DFT results

| compound | space group | method | remark | mixing energy relative to Ga₅N₃As₂ and Al₅N₃As₂ in the C2 structure [meV per atom] |
|---|---|---|---|---|
| Al3Ga2N3As2 | C2 | MS-PBEl | - | 35.08 |
| triclinic AlGa₄N₃As₂ | P1 | LDA | doubtful: it includes the strain energy of another functional's geometry | 10.05 |
| monoclinic Al₂Ga₃N₃As₂ | C2 | PBE0 | doubtful: it includes the strain energy of another functional's geometry | 19.29 |